First-principles data

zincblende InP, palladium at the indium position, in its lowest form at each charge; DD-r²SCAN (remark: the spin is unsure); relaxation volume (charge -1, Fermi level at the valence band top) -12.6 Å³; relaxation volume (charge -1, Fermi level at the conduction band bottom) -26.6 Å³; slope of the formation energy with tensile biaxial strain in the (001) plane (charge -1, Fermi level at the valence band top, minimum over orientations) 13 meV/%; slope of the formation energy with tensile biaxial strain in the (001) plane (charge -1, Fermi level at the valence band top, maximum over orientations) 70 meV/%; slope of the formation energy with tensile strain under uniaxial stress along [110] (charge -1, Fermi level at the valence band top, minimum over orientations) -29 meV/%; slope of the formation energy with tensile strain under uniaxial stress along [110] (charge -1, Fermi level at the valence band top, maximum over orientations) 41 meV/%
zircon-type HfO<sub>4</sub>Si, complex of yttrium at the hafnium position and phosphorus at the silicon position, in its lowest form at each charge; hybrid DFT (HSE06) (remark: not checked against measurements); relaxation volume (charge -2, Fermi level at the valence band top) 14.3 Å³; relaxation volume (charge -2, Fermi level at the conduction band bottom) 6.4 Å³; slope of the formation energy with tensile biaxial strain in the (001) plane (charge -2, Fermi level at the valence band top) -196 meV/%; slope of the formation energy with tensile strain under uniaxial stress along [100] (charge -2, Fermi level at the valence band top, minimum over orientations) -95 meV/%; slope of the formation energy with tensile strain under uniaxial stress along [100] (charge -2, Fermi level at the valence band top, maximum over orientations) -92 meV/%
zincblende GaP (F-43m), antimony interstitial, in the lowest form on its migration path; DFT-PBEsol (remark: a rival form or path lies close; not checked against measurements); relaxation volume (charge +1, Fermi level at the valence band top) 35.2 Å³; relaxation volume (charge +1, Fermi level at the conduction band bottom) 31.8 Å³
hexagonal La2O3 (P-3m1), Y on La's site next to a vacancy of O, in its lowest form at each charge; DD-r²SCAN (remark: not checked against measurements); relaxation volume (charge 0) 0.1 Å³; slope of the formation energy with tensile biaxial strain in the (001) plane (charge 0) 27 meV/%; slope of the formation energy with tensile strain under uniaxial stress along [100] (charge 0, minimum over orientations) 4 meV/%; slope of the formation energy with tensile strain under uniaxial stress along [100] (charge 0, maximum over orientations) 7 meV/%
HfO2 (Pca21), F on O's site next to Y on Hf's site, in its lowest form at each charge; hybrid DFT (HSE06) (remark: not checked against measurements); relaxation volume (charge +1, Fermi level at the valence band top) 7.4 Å³; relaxation volume (charge +1, Fermi level at the conduction band bottom) 8.8 Å³
cubic Y2O3 (Ia-3), Ca on Y's site next to a vacancy of O, in its lowest form at each charge; DFT (r2SCAN) (remark: not checked against measurements); relaxation volume (charge +1, Fermi level at the valence band top) 3.4 Å³; relaxation volume (charge +1, Fermi level at the conduction band bottom) 7.8 Å³; slope of the formation energy with tensile biaxial strain in the (001) plane (charge +1, Fermi level at the valence band top, minimum over orientations) -47 meV/%; slope of the formation energy with tensile biaxial strain in the (001) plane (charge +1, Fermi level at the valence band top, maximum over orientations) -16 meV/%; slope of the formation energy with tensile strain under uniaxial stress along [110] (charge +1, Fermi level at the valence band top, minimum over orientations) -29 meV/%; slope of the formation energy with tensile strain under uniaxial stress along [110] (charge +1, Fermi level at the valence band top, maximum over orientations) 3 meV/%
4H-CSi (P6<sub>3</sub>mc), complex of a nitrogen interstitial and a nitrogen interstitial, in its lowest form at each charge; DD-r²SCAN (remark: not checked against measurements); relaxation volume (charge -2, Fermi level at the valence band top) 19.3 Å³; relaxation volume (charge -2, Fermi level at the conduction band bottom) 18.3 Å³; slope of the formation energy with tensile biaxial strain in the (001) plane (charge -2, Fermi level at the valence band top) -401 meV/%; slope of the formation energy with tensile strain under uniaxial stress along [100] (charge -2, Fermi level at the valence band top, minimum over orientations) -199 meV/%; slope of the formation energy with tensile strain under uniaxial stress along [100] (charge -2, Fermi level at the valence band top, maximum over orientations) -83 meV/%
diamond cubic Si, complex of a substitutional tellurium impurity and a substitutional gold impurity, in its lowest form at each charge; DD-r²SCAN (remark: the spin is unsure); relaxation volume (charge +1, Fermi level at the valence band top) 16.0 Å³; relaxation volume (charge +1, Fermi level at the conduction band bottom) 13.3 Å³; slope of the formation energy with tensile biaxial strain in the (001) plane (charge +1, Fermi level at the valence band top, minimum over orientations) -216 meV/%; slope of the formation energy with tensile biaxial strain in the (001) plane (charge +1, Fermi level at the valence band top, maximum over orientations) -80 meV/%; slope of the formation energy with tensile strain under uniaxial stress along [110] (charge +1, Fermi level at the valence band top, minimum over orientations) -136 meV/%; slope of the formation energy with tensile strain under uniaxial stress along [110] (charge +1, Fermi level at the valence band top, maximum over orientations) 16 meV/%
zincblende CdTe, arsenic at the tellurium position, in its lowest form at each charge; DFT (r2SCAN) (remark: not checked against measurements); relaxation volume (charge -1, Fermi level at the valence band top) -16.4 Å³; relaxation volume (charge -1, Fermi level at the conduction band bottom) -29.2 Å³; slope of the formation energy with tensile biaxial strain in the (001) plane (charge -1, Fermi level at the valence band top) 27 meV/%; slope of the formation energy with tensile strain under uniaxial stress along [110] (charge -1, Fermi level at the valence band top) 14 meV/%
monoclinic Ga<sub>2</sub>O<sub>3</sub>, complex of tin at the gallium position and lithium at the gallium position, in its lowest form at each charge; hybrid DFT (HSE06) (remark: not checked against measurements); relaxation volume (charge -1, Fermi level at the valence band top) 8.5 Å³; relaxation volume (charge -1, Fermi level at the conduction band bottom) 1.1 Å³; slope of the formation energy with tensile biaxial strain in the (001) plane (charge -1, Fermi level at the valence band top) -125 meV/%; slope of the formation energy with tensile strain under uniaxial stress along [100] (charge -1, Fermi level at the valence band top) -30 meV/%
rhombohedral AlLaO<sub>3</sub> (R-3c), strontium at the lanthanum position, in its lowest form at each charge; HSEsol (remark: rough, as the host's stress is far from linear; not checked against measurements); relaxation volume (charge +1, Fermi level at the valence band top) 0.9 Å³; relaxation volume (charge +1, Fermi level at the conduction band bottom) -0.9 Å³
wurtzite OZn (P6<sub>3</sub>mc), palladium at the zinc position, in its lowest form at each charge; hybrid DFT (HSE06) (remark: not checked against measurements); relaxation volume (charge 0) 5.3 Å³; slope of the formation energy with tensile biaxial strain in the (001) plane (charge 0) -87 meV/%; slope of the formation energy with tensile strain under uniaxial stress along [100] (charge 0, minimum over orientations) -55 meV/%; slope of the formation energy with tensile strain under uniaxial stress along [100] (charge 0, maximum over orientations) -9 meV/%
w-AlN, complex of beryllium at the aluminum position and beryllium at the aluminum position, in its lowest form at each charge; DFT (r2SCAN) (remark: not checked against measurements); relaxation volume (charge -1, Fermi level at the valence band top) -6.1 Å³; relaxation volume (charge -1, Fermi level at the conduction band bottom) -12.8 Å³; slope of the formation energy with tensile biaxial strain in the (001) plane (charge -1, Fermi level at the valence band top) 59 meV/%; slope of the formation energy with tensile strain under uniaxial stress along [100] (charge -1, Fermi level at the valence band top, minimum over orientations) 21 meV/%; slope of the formation energy with tensile strain under uniaxial stress along [100] (charge -1, Fermi level at the valence band top, maximum over orientations) 22 meV/%
NbC (Fm-3m), N migration by the interstitial mechanism, at the highest saddle for diffusion in three dimensions, N next to 4 C and 4 Nb; DFT (r2SCAN) (remark: rough, from a coarse k-mesh); relaxation volume 9.2 Å³
rocksalt MgO, complex of an oxygen-site vacancy and titanium at the magnesium position, in its lowest form at each charge; DD-r²SCAN (remark: not checked against measurements); relaxation volume (charge 0) 4.7 Å³
ZrAl (Cmcm), O at a vacancy of Al near Al on Zr's site; DFT (r2SCAN) (remark: may depend on the cell's size); relaxation volume (192-site supercell) -13.8 Å³; distance from the defect atom to the nearest Zr atom 2.09 Å
α-quartz GeO2 (P3121), Al on Ge's site next to P on Ge's site, in its lowest form at each charge; DD-r²SCAN (remark: not checked against measurements); relaxation volume (charge 0) -5.0 Å³; slope of the formation energy with tensile biaxial strain in the (001) plane (charge 0) 8 meV/%; slope of the formation energy with tensile strain under uniaxial stress along [100] (charge 0, minimum over orientations) -14 meV/%; slope of the formation energy with tensile strain under uniaxial stress along [100] (charge 0, maximum over orientations) 19 meV/%
zincblende TeZn, oxygen interstitial, in the lowest form on its migration path; hybrid DFT (HSE06) (remark: not checked against measurements); relaxation volume (charge 0) 14.4 Å³
Ta (Im-3m), In on Ta's site next to a vacancy of Ta, in the lowest form on its migration path; DFT-PBEsol (remark: a rival form or path lies close; this method missed its lab check); relaxation volume -5.1 Å³
CuAu-type In<sub>0.5</sub>Ga<sub>0.5</sub>As, mercury at the gallium position, an ordered alloy, in its lowest form at each charge; DD-r²SCAN (remark: not checked against measurements); relaxation volume (charge -1, Fermi level at the valence band top) 10.3 Å³; relaxation volume (charge -1, Fermi level at the conduction band bottom) -5.6 Å³; slope of the formation energy with tensile biaxial strain in the (001) plane (charge -1, Fermi level at the valence band top) -22 meV/%; slope of the formation energy with tensile strain under uniaxial stress along [100] of the tetragonal cell (charge -1, Fermi level at the valence band top) -11 meV/%
α-quartz SiO2 (P3221), S on O's site next to interstitial F, in its lowest form at each charge; DD-r²SCAN (remark: not checked against measurements); relaxation volume (charge 0) 43.6 Å³
zincblende SZn, gold at the zinc position, in its lowest form at each charge; DFT (r2SCAN) (remark: not checked against measurements); relaxation volume (charge 0) 5.5 Å³; slope of the formation energy with tensile biaxial strain in the (001) plane (charge 0, minimum over orientations) -76 meV/%; slope of the formation energy with tensile biaxial strain in the (001) plane (charge 0, maximum over orientations) 5 meV/%; slope of the formation energy with tensile strain under uniaxial stress along [110] (charge 0, minimum over orientations) -49 meV/%; slope of the formation energy with tensile strain under uniaxial stress along [110] (charge 0, maximum over orientations) 3 meV/%
beta-N<sub>4</sub>Si<sub>3</sub> (P6<sub>3</sub>/m), complex of titanium at the silicon position and carbon at the silicon position, in its lowest form at each charge; DD-r²SCAN (remark: not checked against measurements); relaxation volume (charge +1, Fermi level at the valence band top) 2.1 Å³; relaxation volume (charge +1, Fermi level at the conduction band bottom) 4.3 Å³
cubic SeZn, germanium at the zinc position, in its lowest form at each charge; hybrid DFT (HSE06) (remark: not checked against measurements); relaxation volume (charge 0) 15.7 Å³; slope of the formation energy with tensile biaxial strain in the (001) plane (charge 0) -52 meV/%; slope of the formation energy with tensile strain under uniaxial stress along [110] (charge 0) -26 meV/%